Simulation summary

| compound | space group | system | functional | remark | result | lab value |
|---|---|---|---|---|---|---|
| hexagonal tungsten niobium sulfide WNbS4 | P-6m2 | Re on the Nb site (Re_Nb), 1-in-4 replacement | rev-vdW-DF2 | - | density of states within about 0.4 eV of the Fermi energy 0.200 states/eV per atom | - |
| hexagonal GaInSeTe | P6_3mc | nanosheet, 3-layer stack | HSE06+D3 | doubtful | CBM depth below vacuum 4.7 eV | - |
| monoclinic Ag2HgS2Se2Sn | C2 | Te on the Se site (Te_Se), 1-in-8 replacement | PET-OMAD-S (machine-learned potential) | - | energy of substitution 0.3 eV | - |
| monoclinic PdS2Se4V2 | C2/m | - | r2SCAN+rVV10 | - | formation energy from the elements -0.7 eV/atom | - |
| Au3Ag7 | C2/m | (001) surface, 14.3 Å film | v2-sregTM | - | work function Φ 4.5 eV | - |
| rhombohedral AsF6K | R-3m | (11-20) facet, 15.0 Å slab | r2SCAN+D3(BJ)-ATM | - | ionization potential 10.0 eV | - |
| YZn2Al2 | I4/mmm | In substituting for Al, 1 in 10 | r2SCAN | - | a-axis length 4.093 Å; c 11.00 Å; avg. dopant–NN distance (8 neighbors) 2.794 Å; lattice volume change on a per-atom basis 1.598 % | - |
| monoclinic niobium carbide Nb5C2 | C2/c | - | vdW-DF-cx | - | theoretical energy band gap 0.0 eV | - |
| trigonal sodium titanium fluoride Na2TiF6 | P-31m | - | SevenNet-0 (machine-learned potential) | - | modulus of rigidity (Hill average) 20.75 GPa; Young's modulus E in the Hill approximation 53.11 GPa; C11 61.40 GPa; C12 23.54 GPa; C13 30.88 GPa; C33 70.91 GPa | - |
| monoclinic O4SiSr2 | P2_1/m | - | PBEsol | - | formation energy from the elements -3.0 eV/atom | O4SiSr2 (phase not stated): formation enthalpy -2304.5 kJ/mol (298 K) |
| rhombohedral Ba2BiO6Ta | - | Se on the Ta site (Se_Ta), 1-in-4 replacement | HISS | doubtful | total spin moment m_s of the cell 0.500 μB; maximum local spin moment 0.084 μB | - |
| orthorhombic intermetallic NbVMo3 | Cmcm | (001) facet, 8.8 Å slab | HSE06 | - | work function Φ 4.5 eV | - |